Computed values

Task: estimate the LAK on r²SCAN geometries result for an O atom (bonded to 1 In and 3 Zn; 3.17 Å from the defect) at an O vacancy holding one H (charge -1; as H on metal; the missing O was bonded to 2 Ga and 1 Zn; nearest metals Ga at 2.0 Å, Ga at 2.2 Å, In at 2.6 Å, Zn at 2.6 Å and Ga at 3.3 Å) in amorphous InGaZnO4 of low density (5.24 g/cm³) (remark: such values missed their lab check; a learned potential made the glass; it may ionize in a larger cell; metals trap two of the electrons, and in HSE06 such forms are almost never as stable as charge +1).
Answer: quadrupole coupling C_Q of ¹⁷O -1.51 MHz